Simulation summary

Within r2SCANh, Ba₈Se₅S₂ (I4/mmm, No. 139) is found to have a first-step mass loss due to Se release of 25.4 %.